At the PET-OMat-S (machine-learned potential) level, intermetallic La2Y4LiAg5 (I4/mmm) shows a volume of 26 Å³/atom.
According to PET-OMat-S (machine-learned potential), Ba2InTe4 (barium indium telluride) (P2_1/m) has a volume of 40 Å³/atom.